Calculated properties

Zn₁₆Sn₁₅O₄₅(SeO₃) in R3 / r²SCANh / density 6.84 g/cm³